DFT results

r2SCAN+rVV10 predicts that orthorhombic Y₃CoO₆ (Cmc2₁) has a mean atomic volume of 13 Å³/atom.